[GGA-PBEsol] Ca2CdO3 (Immm): lowest ω_opt(Γ) (< 0 if imaginary) = 119.3 cm^-1, one-third of the trace of the high-frequency dielectric tensor = 4.520, average lattice thermal conductivity at 300 K = 9.617 W m⁻¹ K⁻¹, mean phonon thermal conductivity κ_ph at 300 K, excluding phonon-isotope scattering = 9.720 W m⁻¹ K⁻¹, directionally averaged long-wavelength refractive index = 2.126
[HSE12s+SOC] Hf3Si2 (P4/mbm): calculated bandgap energy = 0.00 eV